Computed values

Task: estimate the HSE06 hybrid DFT result for Ga_Si-B_C in 4H-SiC.
Answer: total magnetic moment in charge state 0 0 μB, total magnetic moment in charge state -1 1 μB and total magnetic moment in charge state -2 0 μB